Calculated properties

| crystal | system | functional | remark | E_seg relative to the middle of the film (negative means favorable) [eV per Zn] |
|---|---|---|---|---|
| freestanding Hf0.5Zr0.5O2 membrane with (-111) faces and 6 cation layers, derived from the monoclinic P21/c polymorph | Hf and Zr on alternating cation planes, unpassivated surfaces, 1 Zn_Hf and 1 V_O per 44 Å² supercell, dopants in the first (outermost) cation layer | PBEsol on r2SCAN+rVV10 geometries | the same calculation in r2SCAN+rVV10 missed its lab check | -1.736 |